DFT results

OsAsP (No. 31) was studied in r2SCANh, where its atomic volume equals 15.7 Å³ per atom.
Within r2SCAN meta-GGA, Gd2C (P-3m1) is found to have an atomic volume of 23.5 Å³ per atom.
C12As4N12BrF31 (No. 1) was studied in HSE06+D3, where its atomic volume equals 13.9 Å³ per atom.
Pd2CuAg (No. 123) was studied in r2SCAN meta-GGA, where its atomic volume equals 14.6 Å³ per atom.
SrSnAs (No. 129) was studied in r2SCAN+rVV10, where its atomic volume equals 29.8 Å³ per atom.
Ag7Cr4O16 (No. 166) was studied in r2SCAN meta-GGA, where its atomic volume equals 13.2 Å³ per atom.
InGaF4 (Pnma) was studied in r2SCAN meta-GGA, where its atomic volume equals 16.6 Å³ per atom.
Within r2SCAN meta-GGA, ZrCuSiAs-type LaZnAsO is found to have an atomic volume of 19.0 Å³ per atom.
KAg23Ni7InF48 (P-1) was studied in r2SCAN+U, where its atomic volume equals 13.7 Å³ per atom.
Within rev-vdW-DF2, Cs3Li2CuSeS2 (No. 59) is found to have an atomic volume of 25.9 Å³ per atom.
Within r2SCAN meta-GGA, K6Li5TlBa5Zn6GeF36 (No. 8) is found to have an atomic volume of 13.5 Å³ per atom.
MnPd4In (No. 63) was studied in r2SCAN meta-GGA, where its atomic volume equals 15.7 Å³ per atom.